Computed values

the reaction Rh(acac)(cod)* → Rh(acac)* + cod* on Rh(100), acac: acetylacetonate, cod: 1,5-cyclooctadiene by harmonic transition-state theory on RPBE//rev-vdW-DF2 (remark: only an estimate, as no saddle converged) -> log10 of the rate constant of the forward reaction in s⁻¹ at 200 °C -9.3, log10 of the rate constant of the forward reaction in s⁻¹ at 300 °C -5.2, log10 of the rate constant of the forward reaction in s⁻¹ at 400 °C -2.3, log10 of the reverse rate constant in s⁻¹ at 300 °C, per site at unit coverages -4.2, log10 of the reactive sticking coefficient at 300 °C -24.6
HCOOH* dissociation to COOH* and H* on Ir(111) with 1.9 preadsorbed methylcyclopentadienyl groups per nm², supercell area of 1.61 nm² by harmonic transition-state theory on r2SCAN+rVV10//rev-vdW-DF2 (remark: the same calculation in rev-vdW-DF2 missed its lab check on clean surfaces' barriers) -> log10 of the rate constant of the forward reaction in s⁻¹ at 200 °C 8.6, log10 of the rate constant of the forward reaction in s⁻¹ at 300 °C 9.1, log10 of the rate constant of the forward reaction in s⁻¹ at 400 °C 9.4, log10 of the reverse rate constant in s⁻¹ at 300 °C, per site at unit coverages 0.5